Within r2SCAN+rVV10, KAgZnBr4 (P2_1/m, #11) is found to have an electron effective mass for density of states calculations of 0.32 mₑ, a 300 K effective density of conduction-band states NC of 4.6e+18 per cm³, a splitting between the lowest and second-lowest conduction bands of 1.06 eV, an effective hole mass of 2.3 mₑ, a density of states effective mass of holes of 6.2 mₑ and a VB effective density of states at room temperature of 3.8e+20 per cm³.

Within r2SCAN, Ca6SbO8 (Fm-3m, #225) is found to have a wavelength of the dip in R(λ) of 390 nm and a minimum reflectance of the dip of 7 %.

VW5Mo2 (I4/mmm, #139) was studied in r2SCAN, where its imaginary part of the dielectric constant due to interband transitions at 3 eV equals 23 and its imaginary part of the dielectric constant due to interband transitions at 5 eV equals 23.

Within r2SCAN shifted to the HSE06 gap, SrAgAsO4 (Imma, #74) is found to have a photon energy at which the direct absorption coefficient reaches 1 μm⁻¹ of 4.11 eV, a theoretical energy difference ΔE (absorption onset minus band gap) of 1.05 eV, a photon energy at which the direct absorption coefficient reaches 10 μm⁻¹ of 4.78 eV, a 589 nm absorption coefficient due to k-conserving transitions of 0.00 per μm and an ideal PCE at 0.5 μm absorber thickness (direct transitions only) of 0.3 %.

Within r2SCAN, Sc4PTe3 (Cmmm, #65) is found to have an imaginary part of the dielectric constant due to interband transitions at 0.5 eV of 22, an imaginary part of the dielectric constant due to interband transitions at 0.75 eV of 11, an imaginary part of the dielectric constant due to interband transitions at 1 eV of 15, an imaginary part of the dielectric constant due to interband transitions at 1.25 eV of 13, an imaginary part of the dielectric constant due to interband transitions at 1.5 eV of 10 and an imaginary part of the dielectric constant due to interband transitions at 2 eV of 7.5.

C22H26N4O2S2 (P-1, #2) was studied in r2SCAN+rVV10, where its me* equals 5.70 mₑ.

Sc2Fe3Al (P6_3/mmc, #194) was studied in r2SCAN, where its K0 equals 103 GPa.

KTcBr6Cl (P1) was studied in r2SCAN+rVV10, where its energy offset ΔE to the next same-spin valence band equals 0.03 eV.

Cr2GeVTe6 (R3, #146) was studied in r2SCAN+rVV10, where its Drude plasma energy ħΩ_p equals 1.47 eV, its RMS Fermi velocity equals 2.39 ×10⁵ m/s, its figure of merit ρ0λ equals 63.5 ×10⁻¹⁶ Ω m², its lowest plasma frequency ωp equals 1.37 eV, its maximum Drude plasma frequency equals 1.64 eV and its ρλ product along the best axis equals 50.5 ×10⁻¹⁶ Ω m².

Within r2SCAN, IrSiTe (P2_1/c, #14) is found to have an average QTAIM charge of Ir of -1.16 e, an average QTAIM charge of Si of 1.17 e and an average QTAIM charge of Te of -0.01 e.

Na2Mg2Fe2(SO4)3(SeO4)3 (R3, #146) was studied in r2SCAN+U, where its mean Na Bader volume equals 9.6 Å³, its mean Mg Bader volume equals 4.7 Å³, its mean Fe Bader volume equals 7.5 Å³, its mean Se Bader volume equals 8.3 Å³, its mean S Bader volume equals 3.4 Å³ and its mean O Bader volume equals 16.5 Å³.

Within r2SCAN+U+rVV10, Al2TiCl8 (P2_1/c, #14) is found to have a stiffness matrix element C44 of 5.3 GPa, a stiffness matrix element C55 of 8.0 GPa, a stiffness matrix element C66 of 8.5 GPa, a stiffness matrix element C15 of 2.0 GPa, a stiffness matrix element C25 of 1.7 GPa and a stiffness matrix element C35 of -0.9 GPa.

Within r2SCAN, TlBa2F8 (Imm2, #44) is found to have a density of states at the Fermi level with spin-orbit coupling of 0.47 per eV per atom.

NH4V3O8 (P2_1/m, #11) was studied in r2SCAN+rVV10, where its me*[010] equals 1.9 mₑ and its electron effective mass along a equals 2.3 mₑ.

Within r2SCAN+U, Ca4ZnCoSi4O14 (P-4, #81) is found to have a bandgap pressure coefficient αP of 5.1 meV/GPa, a theoretical band-gap deformation potential dE_g/d ln V of -0.50 eV, a theoretical change in the smallest direct energy gap per unit volumetric strain of -0.30 eV, a logarithmic volume derivative of the magnetic moment of 0.00 and a modulus of hydrostatic compression of 98.0 GPa.

Within HSE06, Fe2P5O15 (Pc, #7) is found to have a theoretical smallest direct band-gap energy Eg,dir of 3.08 eV.

Sc6PdIn2 (P-62m, #189) was studied in r2SCAN, where its dNN(Sc–Pd) equals 2.71 Å and its dNN(Sc–In) equals 3.08 Å.

Within r2SCAN, Ca3In2Al (Cmmm) (remark: metallic, and in good metals electrons carry most of the heat) is found to have a ratio of bulk to shear moduli (K/G) of 1.62, a longitudinal wave speed cL of 4.30 km/s, a transverse sound velocity of 2.50 km/s, an average speed of sound of 2.77 km/s, a θD of 274 K and a minimum phonon thermal conductivity of 0.57 W/m·K.

KGa(PO4)F (Pna21) was studied in r2SCAN, where its ΔHf equals -2.55 eV per atom.

KInCl3 (P-3, #147) was studied in r2SCAN+rVV10, where its electron effective mass for density of states calculations equals 1.1 mₑ, its 300 K effective density of conduction-band states NC equals 2.8e+19 per cm³, its splitting between the lowest and second-lowest conduction bands equals 0.62 eV, its effective hole mass equals 3.4 mₑ, its density of states effective mass of holes equals 3.2 mₑ and its VB effective density of states at room temperature equals 1.4e+20 per cm³.

Within r2SCAN, Ca2MgNi3As4 (P-4m2, #115) is found to have a K0 of 91 GPa.

Within r2SCAN, ScMg2Au (P4mm) is found to have a ΔHf of -0.42 eV per atom.

TiTa2Mo (P4/mmm, #123) was studied in r2SCAN, where its reflectivity at 450 nm equals 50 %, its reflectivity at 550 nm equals 49 %, its reflectivity at 633 nm equals 56 % and its reflectivity at 650 nm equals 56 %.

Pt3In7 (Im-3m) was studied in r2SCAN, where its Pt 5d partial density of states at the Fermi level per eV per Pt atom equals 0.090, its In 5s partial density of states at the Fermi level per eV per In atom equals 0.049 and its In 5p partial density of states at the Fermi level per eV per In atom equals 0.17.